Computed values

[LAK on r²SCAN geometries] amorphous InGaZnO4 of low density (5.53 g/cm³), O atom (bonded to 1 In, 2 Ga and 1 Zn; 3.96 Å from the defect) at interstitial H (charge -1; as a hydroxyl; nearest metals Ga at 2.4 Å, Zn at 2.5 Å, Zn at 2.5 Å, Zn at 2.9 Å and Ga at 3.1 Å) (remark: such values missed their lab check; a learned potential made the glass; it may ionize in a larger cell; metals trap two of the electrons, and in HSE06 such forms are almost never as stable as charge +1; includes a lasting rearrangement of the glass): quadrupole coupling C_Q of ¹⁷O = 2.31 MHz